HISS gives a Si vacancy near the interface between SiO2 and relaxed Si0.25Ge0.75(001) (0.2 Å from interface 1 in a-SiO2, coordinated by 2 O and 2 Si) (remark: one site in one model; a metastable level in HSE06; the defect moves or rebonds away from this site; includes a wider rearrangement of the stack; not converged with the cell's size; the same calculation in HSE06 missed its lab check) a transition level above valence band of Si0.25Ge0.75 (-1/-2) of 0.88 eV.